Computed values

At the r2SCAN+rVV10 level, a free-standing (100) film of 2 cation layers cut from polar orthorhombic (Pca21) HfO2 (polar axis c, in-plane lattice relaxed, with areas as cut, bare) (remark: not checked against measurements; the film left that phase as it relaxed, and what it became depends on the search) shows a lower principal in-plane strain from the bulk's lattice (positive if tensile) of -8.62 %, a higher principal in-plane strain from the bulk's lattice (positive if tensile) of 9.98 % and an energy gained by relaxing the in-plane lattice of 477.8 meV per cation.
According to r2SCAN+rVV10, an unsupported (101) nanosheet comprising 3 cationic layers of t-Hf0.5Zr0.5O2 (P42/nmc) (indexed on a 3.6 × 3.6 × 5.2 Å cell, Hf and Zr in alternate planes, in-plane lattice relaxed, with areas as cut, bare) (remark: not checked against measurements; the film left that phase as it relaxed, and what it became depends on the search) has a lower principal in-plane strain from the bulk's lattice (positive if tensile) of -5.15 %, a higher principal in-plane strain from the bulk's lattice (positive if tensile) of -3.75 % and an energy gained by relaxing the in-plane lattice of 125.3 meV per cation.